Computed values

formula  case  functional  remark  shortest Mg–C bond [angstrom]  largest bonded Mg–C distance [angstrom]  minimum adsorbate–substrate bond length d(Mg–O) [angstrom]  longest Mg–O bond length to the surface [angstrom]  height relative to the topmost heavy atom of the surface before adsorption [angstrom]
α-Al2O3 (0001) (hydroxylated, bridging OH: 15.3 nm⁻²)  Mg atom (bonded to 2 C, and to 3 O of the surface) of intact adsorbed Mg(EtCp)2, coverage 0.73 per nm²  r²SCAN+rVV10  partly dissociated, with a bond stretched by over 18%  2.37  2.39  2.04  2.10  1.3